Calculated properties

[PET-OMat-S (machine-learned potential)] NbWS3Se (P1), neutral Nb-on-W antisite (next to 3 S and 3 Se), 24-atom cell, from the pure elements (remark: doubtful: it includes the strain energy of another functional's geometry): formation energy = -0.42 eV
[PBE] Ga4CaO7 (C2/c, monoclinic), neutral O vacancy defect (Vac_O) (site 4 of 4), pure-element reservoirs, 24-atom supercell: formation energy = 4.35 eV
[r2SCAN+rVV10] TiHfTe4 (P-3m1, trigonal), neutral H at an interstitial site (H_i), pure-element reservoirs, 24-atom supercell (remark: doubtful: it includes the strain energy of another functional's geometry): formation energy = 0.66 eV
[MACE-MPA-0 (machine-learned potential)] PtSeTe (P3m1), neutral Se vacancy, 27-atom cell, from the pure elements: formation energy = 1.51 eV
[SevenNet-0+D3(BJ) (machine-learned potential)] TiGeO4 (I41/a, tetragonal), neutral Ge vacancy defect (Vac_Ge), pure-element reservoirs, 24-atom supercell: formation energy = 10.52 eV
[MACE-MPA-0 (machine-learned potential)] beta-molybdenum disilicide, neutral H at an interstitial site (H_i), 27-site supercell, μ_Si at the Si-rich limit: formation energy = 1.24 eV
[PBE] RbTl5Cl5Br (Pmmm, orthorhombic), neutral Br-on-Cl antisite defect (Br_Cl) (site 1 of 3), pure-element reservoirs, 24-atom supercell: formation energy = 0.22 eV
[PBE+D3(BJ)] MoTaS2Se2 (P-6m2, hexagonal), neutral Cu at an interstitial site (Cu_i), pure-element reservoirs, 24-atom supercell: formation energy = 0.06 eV
[PET-OMat-S (machine-learned potential)] Mo4SSe7 (P3m1, trigonal), neutral Se vacancy defect (Vac_Se) (site 1 of 7), pure-element reservoirs, 36-atom supercell (remark: doubtful: it includes the strain energy of another functional's geometry): formation energy = 2.78 eV
[PET-OMat-S (machine-learned potential)] In2TeSe (P1, triclinic), neutral Te-on-Se antisite defect (Te_Se) (site 4 of 4), pure-element reservoirs, 32-atom supercell (remark: doubtful: it includes the strain energy of another functional's geometry): formation energy = 0.43 eV
[PBEsol] Cu2PdO4 (C2/c, monoclinic), neutral Cu vacancy defect (Vac_Cu) (site 1 of 2), pure-element reservoirs, 28-atom supercell: formation energy = 3.06 eV
[PBEsol] GeSi3 (R3m, rhombohedral), neutral Si vacancy defect (Vac_Si) (next to 1 Ge and 3 Si), 28-site supercell, μ_Ge at the Ge-rich limit: formation energy = 3.52 eV
[LAK] Hf4SSe6Te (Pm, monoclinic), neutral Te interstitial (Te_i), pure-element reservoirs, 24-atom supercell (remark: doubtful: it includes the strain energy of another functional's geometry): formation energy = 4.34 eV
[PBEsol] ScMgB4 (Pmmm, orthorhombic), neutral B interstitial (B_i), pure-element reservoirs, 24-atom supercell: formation energy = 3.42 eV
[r2SCAN+rVV10] La7RuPdTe2 (Cm), neutral Ru-on-La antisite (site 1 of 7), 33-atom cell, from the pure elements (remark: doubtful: it includes the strain energy of another functional's geometry): formation energy = 1.21 eV
[PBEsol] TiZrN2 (R-3m, rhombohedral), neutral Ti-on-Zr antisite defect (Ti_Zr), pure-element reservoirs, 28-atom supercell: formation energy = 0.11 eV
[r2SCAN] hP12-tungsten diboride (P63/mmc, hexagonal), neutral B vacancy defect (Vac_B) (site 1 of 3), 48-site supercell, μ_B at the B-rich limit: formation energy = 2.58 eV
[PET-OMAD-S (machine-learned potential)] Cu2SrSb2 (P4/nmm, tetragonal), neutral Cu vacancy defect (Vac_Cu) (4-fold site), pure-element reservoirs, 30-atom supercell: formation energy = 0.25 eV
[PBE] willemite-II silicon nitride, neutral N vacancy defect (Vac_N), 28-site supercell, μ_Si at the Si-rich limit (remark: doubtful: it includes the strain energy of another functional's geometry): formation energy = 3.46 eV
[PET-OMat-S+D3(BJ) (machine-learned potential)] PtZrSi (F-43m, cubic), neutral Li at an interstitial site (Li_i), pure-element reservoirs, 24-atom supercell: formation energy = -0.32 eV
[PBE+D3] Ga2InSbAs2 (P3m1, trigonal), neutral Ga interstitial (Ga_i), pure-element reservoirs, 24-atom supercell: formation energy = 1.53 eV
[PET-MAD-S 1.6 (machine-learned potential)] Al3Ga4Sb7 (Cm, monoclinic), neutral Sb vacancy defect (Vac_Sb) (site 2 of 7), pure-element reservoirs, 42-atom supercell: formation energy = 3.60 eV
[LAK] ZrPdSn (F-43m), neutral O interstitial, 24-atom cell, from the pure elements (remark: doubtful: it includes the strain energy of another functional's geometry): formation energy = -1.06 eV
[WC] Al3InC3 (P-6m2, hexagonal), neutral Al interstitial (Al_i), pure-element reservoirs, 28-atom supercell (remark: doubtful: it includes the strain energy of another functional's geometry): formation energy = -0.99 eV
[PET-OMat-S (machine-learned potential)] SnGeSe2 (Pmc21, orthorhombic), neutral Ge vacancy defect (Vac_Ge), pure-element reservoirs, 32-atom supercell (remark: doubtful: it includes the strain energy of another functional's geometry): formation energy = 1.19 eV
[LDA] TiN (P63/mmc), neutral Ti vacancy, 48-atom cell, N-rich (remark: doubtful: it includes the strain energy of another functional's geometry): formation energy = 0.95 eV
[LDA] GaIn2N3 (P3m1, trigonal), neutral N vacancy defect (Vac_N) (site 2 of 6), pure-element reservoirs, 36-atom supercell: formation energy = 1.94 eV
[PBE] Sn2SeTe (R-3m), neutral Sn vacancy, 28-atom cell, from the pure elements: formation energy = 0.94 eV
[PBE+D3(BJ)] wurtzite cadmium selenide, neutral Cd vacancy defect (Vac_Cd), 36-site supercell, μ_Cd at the Cd-rich limit (remark: doubtful: it includes the strain energy of another functional's geometry): formation energy = 3.10 eV
[PBE] AlIn2As3 (Cm, monoclinic), neutral Cu at an interstitial site (Cu_i), pure-element reservoirs, 30-atom supercell (remark: doubtful): formation energy = 1.27 eV
[PBEsol] Ga4AlP4As (Cm), neutral As-on-P antisite (site 1 of 4), 30-atom cell, from the pure elements: formation energy = 0.24 eV
[PW91] IrSi (P213), neutral Ir-on-Si antisite, 32-atom cell, Ir-rich (remark: doubtful: it includes the strain energy of another functional's geometry): formation energy = 1.65 eV